Calculated properties

fluorite-type silicon dioxide was studied in PBEsol+D3, where its energy relative to the P41212 phase equals 909.3 meV/atom.